When Ca3AgIn2 (space group Cmmm, No. 65) is calculated with r²SCAN, the Ca 3d projected DOS at the Fermi level (states/eV per Ca atom) is 0.42, the Ag 4d projected DOS at the Fermi level (states/eV per Ag atom) is 0.026, the In 5s projected DOS at the Fermi level (states/eV per In atom) is 0.045 and the In 5p projected DOS at the Fermi level (states/eV per In atom) is 0.56. We ran r²SCAN on MnIr4 (space group I4/m) and found that its Mn 3d projected DOS at the Fermi level (states/eV per Mn atom) is 0.56 and its Ir 5d projected DOS at the Fermi level (states/eV per Ir atom) is 0.75. We ran r²SCAN on Ti5TaC6 (space group C2/m, No. 12) and found that its Ti 3d projected DOS at the Fermi level (states/eV per Ti atom) is 0.23, its Ta 5d projected DOS at the Fermi level (states/eV per Ta atom) is 0.19 and its C 2p projected DOS at the Fermi level (states/eV per C atom) is 0.13. We ran r²SCAN on Zr2Fe3Si (space group P63/mmc, No. 194) and found that its Zr 4d projected DOS at the Fermi level (states/eV per Zr atom) is 0.48, its Fe 3d projected DOS at the Fermi level (states/eV per Fe atom) is 0.37 and its Si 3p projected DOS at the Fermi level (states/eV per Si atom) is 0.18. When Y2Ni4Ge3Si (space group P-4m2) is calculated with r²SCAN, the Y 4d projected DOS at the Fermi level (states/eV per Y atom) is 0.61, the Ni 3d projected DOS at the Fermi level (states/eV per Ni atom) is 0.58, the Ge 4s projected DOS at the Fermi level (states/eV per Ge atom) is 0.023, the Ge 4p projected DOS at the Fermi level (states/eV per Ge atom) is 0.35 and the Si 3p projected DOS at the Fermi level (states/eV per Si atom) is 0.21. We ran r²SCAN on Hf2Cr3Co (space group C2/m, No. 12) and found that its Hf 5d projected DOS at the Fermi level (states/eV per Hf atom) is 0.52, its Cr 3d projected DOS at the Fermi level (states/eV per Cr atom) is 0.68 and its Co 3d projected DOS at the Fermi level (states/eV per Co atom) is 0.60. We ran r²SCAN on Rh12Si5 (space group I4/m) and found that its Rh 4d projected DOS at the Fermi level (states/eV per Rh atom) is 1.04 and its Si 3p projected DOS at the Fermi level (states/eV per Si atom) is 0.14. We ran r²SCAN on Y8C3As2 (space group C2/m, No. 12) and found that its Y 4d projected DOS at the Fermi level (states/eV per Y atom) is 0.60, its C 2p projected DOS at the Fermi level (states/eV per C atom) is 0.085, its As 4s projected DOS at the Fermi level (states/eV per As atom) is 0.011 and its As 4p projected DOS at the Fermi level (states/eV per As atom) is 0.11. We ran r²SCAN on V4Cr3Ir (space group P4/mmm, No. 123) and found that its V 3d projected DOS at the Fermi level (states/eV per V atom) is 0.37, its Cr 3d projected DOS at the Fermi level (states/eV per Cr atom) is 0.18 and its Ir 5d projected DOS at the Fermi level (states/eV per Ir atom) is 0.11. When Cu3Ag (space group P21/m, No. 11) is calculated with r²SCAN, the Cu 3d projected DOS at the Fermi level (states/eV per Cu atom) is 0.098 and the Ag 4d projected DOS at the Fermi level (states/eV per Ag atom) is 0.049. When MoPd2Au2 (space group P-3m1, No. 164) is calculated with r²SCAN, the Mo 4d projected DOS at the Fermi level (states/eV per Mo atom) is 1.77, the Pd 4d projected DOS at the Fermi level (states/eV per Pd atom) is 0.80 and the Au 5d projected DOS at the Fermi level (states/eV per Au atom) is 0.11. When MnNiCuIn (space group F-43m, No. 216) is calculated with r²SCAN, the Mn 3d projected DOS at the Fermi level (states/eV per Mn atom) is 0.40, the Ni 3d projected DOS at the Fermi level (states/eV per Ni atom) is 0.49, the Cu 3d projected DOS at the Fermi level (states/eV per Cu atom) is 0.11, the In 5s projected DOS at the Fermi level (states/eV per In atom) is 0.058 and the In 5p projected DOS at the Fermi level (states/eV per In atom) is 0.42. We ran r²SCAN on YPd4Pt (space group C2/m, No. 12) and found that its Y 4d projected DOS at the Fermi level (states/eV per Y atom) is 0.13, its Pd 4d projected DOS at the Fermi level (states/eV per Pd atom) is 0.32 and its Pt 5d projected DOS at the Fermi level (states/eV per Pt atom) is 0.56. We ran r²SCAN on Sc6Mg2Fe (space group Amm2, No. 38) and found that its Sc 3d projected DOS at the Fermi level (states/eV per Sc atom) is 1.04 and its Fe 3d projected DOS at the Fermi level (states/eV per Fe atom) is 0.28. When BaInBi4 (space group F-43m, No. 216) is calculated with r2SCAN+rVV10, the Ba 5d projected DOS at the Fermi level (states/eV per Ba atom) is 0.39, the In 5s projected DOS at the Fermi level (states/eV per In atom) is 0.020, the In 5p projected DOS at the Fermi level (states/eV per In atom) is 0.30, the Bi 6s projected DOS at the Fermi level (states/eV per Bi atom) is 0.030 and the Bi 6p projected DOS at the Fermi level (states/eV per Bi atom) is 0.39. When Ca2PtBi (space group P4/mmm, No. 123) is calculated with r2SCAN+rVV10, the Ca 3d projected DOS at the Fermi level (states/eV per Ca atom) is 0.18, the Pt 5d projected DOS at the Fermi level (states/eV per Pt atom) is 0.091, the Bi 6s projected DOS at the Fermi level (states/eV per Bi atom) is 0.029 and the Bi 6p projected DOS at the Fermi level (states/eV per Bi atom) is 0.36. When TaMnRuPt (space group Pmmm, No. 47) is calculated with r²SCAN, the Ta 5d projected DOS at the Fermi level (states/eV per Ta atom) is 0.69, the Mn 3d projected DOS at the Fermi level (states/eV per Mn atom) is 0.59, the Ru 4d projected DOS at the Fermi level (states/eV per Ru atom) is 0.34 and the Pt 5d projected DOS at the Fermi level (states/eV per Pt atom) is 0.22. We ran r²SCAN on Sc2ZrO (space group Cmmm, No. 65) and found that its Sc 3d projected DOS at the Fermi level (states/eV per Sc atom) is 0.85, its Zr 4d projected DOS at the Fermi level (states/eV per Zr atom) is 0.91 and its O 2p projected DOS at the Fermi level (states/eV per O atom) is 0.046. When Mg2FePtO6 (space group R3, No. 146) is calculated with r2SCAN+U, the Fe 3d projected DOS at the Fermi level (states/eV per Fe atom) is 0.24, the Pt 5d projected DOS at the Fermi level (states/eV per Pt atom) is 0.93 and the O 2p projected DOS at the Fermi level (states/eV per O atom) is 0.39. When Sc2Zr4In3N3 (space group C2/c) is calculated with r²SCAN, the Sc 3d projected DOS at the Fermi level (states/eV per Sc atom) is 0.33, the Zr 4d projected DOS at the Fermi level (states/eV per Zr atom) is 0.41, the In 5s projected DOS at the Fermi level (states/eV per In atom) is 0.024, the In 5p projected DOS at the Fermi level (states/eV per In atom) is 0.13 and the N 2p projected DOS at the Fermi level (states/eV per N atom) is 0.029. We ran r²SCAN on Y3ScAl8 (space group R3m, No. 160) and found that its Y 4d projected DOS at the Fermi level (states/eV per Y atom) is 0.95, its Sc 3d projected DOS at the Fermi level (states/eV per Sc atom) is 1.09 and its Al 3p projected DOS at the Fermi level (states/eV per Al atom) is 0.27. When La2MgCo9 (space group R3m, No. 160) is calculated with r²SCAN, the La 5d projected DOS at the Fermi level (states/eV per La atom) is 0.44, the La 4f projected DOS at the Fermi level (states/eV per La atom) is 0.11 and the Co 3d projected DOS at the Fermi level (states/eV per Co atom) is 0.95. We ran r2SCAN+rVV10 on YSc2Sb (space group Cmcm, No. 63) and found that its Y 4d projected DOS at the Fermi level (states/eV per Y atom) is 0.71, its Sc 3d projected DOS at the Fermi level (states/eV per Sc atom) is 1.14, its Sb 5s projected DOS at the Fermi level (states/eV per Sb atom) is 0.008 and its Sb 5p projected DOS at the Fermi level (states/eV per Sb atom) is 0.079. We ran r²SCAN on Mn3Pd4Sn (space group I4/mmm) and found that its Mn 3d projected DOS at the Fermi level (states/eV per Mn atom) is 0.19, its Pd 4d projected DOS at the Fermi level (states/eV per Pd atom) is 0.18, its Sn 5s projected DOS at the Fermi level (states/eV per Sn atom) is 0.052 and its Sn 5p projected DOS at the Fermi level (states/eV per Sn atom) is 0.58.